Simulation summary

MoSeTe (space group P2₁/m), freestanding sheet, number of layers: 1; PBE+D3(BJ); energy of cleavage: 0.54 J/m^2
GeSb₂Se₂Te₂ (space group R3m), freestanding sheet, number of layers: 1; rev-vdW-DF2; average electron effective mass: 0.10 mₑ
zirconium mononitride, thin (101̄0)-oriented layer, thickness ~11 Å, C replacing the outermost N atoms; DFT-PBEsol; WF: 4.62 eV
ScCoTe (space group F4̄3m), (110) surface plane, 6.3 Å thick layer; PET-OMat-S (machine-learned potential); surface energy σ: 1.08 J/m^2
In₂Ga₃AlP₆ (space group Cm); DFT (r2SCAN) (remark: doubtful: it includes the strain energy of another functional's geometry); E_f: -0.47 eV per atom
Y4SbAsS3 (space group P-6m2); optB88-vdW (remark: doubtful: differences from other cells or methods may come from unequal k-meshes, smearings or other settings); stiffness matrix element C44: 34.68 GPa; Poisson's ratio (Hill): 0.283; speed of sound (longitudinal, polycrystalline): 4.905 km/s; S-wave velocity of the polycrystalline material: 2.698 km/s; Debye temperature from elastic constants: 301.0 K
Sn₄TeSSe₂, freestanding sheet; DFT (LDA); cell length a: 4.236 Å; mean NN distance: 2.696 Å; thickness t measured between outermost atomic centres: 2.983 Å; mean nearest-neighbour (NN) separation for sulfur: 2.538 Å; mean nearest-neighbour (NN) separation for tellurium: 2.914 Å
cuprous chloride (space group P4₂/ncm); DFT (LDA); calculated smallest direct gap: 2.049 eV [experiment: CuCl (F-43m): band gap 3.4 eV]
Al₆P₅As (space group P3m1), neutral Al monovacancy (VAl) (site 3 of 6), calculated in a cell of 48 atoms; DFT-PBEsol (remark: doubtful: the moment doesn't fit the electron count, so bands are partly filled on this k-mesh); net spin magnetic moment per cell: 1.212 μB; maximum spin magnetic moment on a single atom: 0.225 μB
TiNb₂TaSi₄ (space group Pmm2), neutral Ti monovacancy (VTi), calculated in a cell of 32 atoms; DFT-PBE; density of states N(E) averaged over approximately EF ± 0.4 eV: 0.479 states/eV per atom
Cd₂SSe (space group P4/mmm), (110) surface plane, 5.5 Å thick layer; DFT-PBEsol; mean NN distance: 2.654 Å; film thickness t from the outermost nuclear positions: 3.249 Å; minimum interatomic distance: 2.573 Å
In₃P₂As (space group Imm2), (100) surface plane, 6.3 Å thick layer; revPBE (remark: doubtful: it includes the strain energy of another functional's geometry); surface energy σ: 0.48 J/m^2